First-principles data

r2SCAN+rVV10 gives a film of titanium disilicide (010) [Cmcm] on AlTi4N3(0001) a work of separation of 5.13 J/m^2, a shortest nearest-neighbour distance across the interface of 2.58 Å and a contact potential difference Φ(TiSi2) − Φ(AlTi4N3) of 0.38 eV.
r2SCAN+rVV10 gives a film of lanthanum oxyfluoride (101) on aluminum niobate (001) a work of separation of 0.97 J/m^2, a shortest nearest-neighbour distance across the interface of 1.80 Å and an interface dipole of -0.70 eV.
r2SCAN+rVV10 predicts that a film of nickel monoaluminide (110) on scandium monosilicide (010) has a work of separation of 2.43 J/m^2, a shortest nearest-neighbour distance across the interface of 2.52 Å and a contact potential difference Φ(NiAl) − Φ(ScSi) of 2.25 eV.
r2SCAN+rVV10 gives a film of Rb2Se3(010) on aluminum arsenide (100) a work of separation of 0.80 J/m^2, a shortest nearest-neighbour distance across the interface of 2.48 Å and an interface dipole of -2.19 eV.
r2SCAN+rVV10 gives P63/mmc V2AlC(0001) on Fm-3m HgF2(111) (remark: this method failed a lab check: work of separation) a work of separation of 4.46 J/m^2.
r2SCAN+rVV10 predicts that Ni(001) on MgSiN2(010) (β-NaFeO2 structure) (remark: this method failed its lab check) has a work of separation of 2.31 J/m^2, a work of adhesion W_ad (at most 2γ_metal) of 2.31 J/m^2 and an angle of contact of 102 degrees.
r2SCAN+rVV10 gives P31c Si3N4(10-10) on P63/mmc GaSe(0001) a work of separation of 0.43 J/m^2, a shortest nearest-neighbour distance across the interface of 2.59 Å and an interface dipole of 1.07 eV.
r2SCAN+rVV10 predicts that Pm-3m SrTl(110) on P63/mmc SrAgP(10-10) (remark: this method failed a lab check: work of separation) has a work of separation of 0.90 J/m^2.
r2SCAN+rVV10 predicts that C2/m Al2O3(100) on F-43m TiCoSb(100) has a work of separation of 0.90 J/m^2, a shortest nearest-neighbour distance across the interface of 1.97 Å and an interface dipole of -0.16 eV.
r2SCAN+rVV10 predicts that molybdenum(110) on top of TaN-terminated tantalum nitride (10−11) (tungsten carbide type) has a work of separation of 4.46 J/m^2, a work of adhesion W_ad (at most 2γ_metal) of 4.46 J/m^2, an angle of contact of 71 degrees and a metal–substrate distance of 2.02 Å.
r2SCAN+rVV10 gives a film of TiPtGe(110) on lutetium stannate (110) a work of separation of 2.09 J/m^2, a shortest nearest-neighbour distance across the interface of 1.82 Å and an interface dipole of 1.04 eV.
r2SCAN+rVV10 gives a film of dimolybdenum nitride (100) on lithium phosphide (10-10) (remark: this method failed a lab check: work of separation) a work of separation of 1.35 J/m^2.
r2SCAN+rVV10 gives NiAl(110) on PtSi(210) (MnP structure) (remark: this method failed its lab check) a work of separation of 2.62 J/m^2, a work of adhesion W_ad (at most 2γ_metal) of 2.62 J/m^2 and an angle of contact of 72 degrees.
r2SCAN+rVV10 predicts that Au(001) on VSi2(11−21) (C40 structure) has a work of separation of 2.63 J/m^2, a work of adhesion W_ad (at most 2γ_metal) of 2.63 J/m^2, an angle of contact of 28 degrees and a metal–substrate distance of 1.87 Å.
r2SCAN+rVV10 gives a film of osmium(0001) on trigonal silica(01-11) (remark: this method failed a lab check: work of separation) a work of separation of 1.60 J/m^2.
r2SCAN+rVV10 gives a film of Ta2Ni(110) on LiGa(111) a work of separation of 3.22 J/m^2, a shortest nearest-neighbour distance across the interface of 2.63 Å and a contact potential difference Φ(Ta2Ni) − Φ(LiGa) of 0.81 eV.